DFT results

crystal	symmetry	functional	worst-axis ρ0λ [×10⁻¹⁶ Ω m²]
Ru2ScSn2	#59	r2SCAN	25.4
CeNiAl4	Cmcm	r2SCAN	32.5
Au6Pd3Pt	#11	r2SCAN	12.6
CSnTiV	#164	r2SCAN	53.4
AuSc6Zn5	#65	r2SCAN	23.2
Ag2Zn2Al	C2/c	r2SCAN	11.8
CoGa3Rh4	#47	r2SCAN	38.1
Y2InB2	Cmmm	r2SCAN	41.0